Calculated properties

| Formula | System | Theory | Result |
|---|---|---|---|
| gaseous ZrH2Cl2⁺ | doublet, rearranged, cation of: dichlorodihydridozirconium | ωB97X-D3(BJ) | shortest d(Zr–H) 2.147 Å; shortest d(Zr–Cl) 2.268 Å |
| gaseous ZrH3Cl⁻ | doublet, anion of: chlorotrihydridozirconium | ωB97X-D3(BJ) | shortest distance from the central zirconium atom to a ligand hydrogen atom 1.922 Å; longest Zr(center)–H(ligand) distance 1.935 Å; r(Zr-Cl) 2.451 Å; minimum Cl-Zr-H angle 106 °; max. bond angle Cl-Zr-H 125 °; θ_min(H–Zr–H) 101 ° |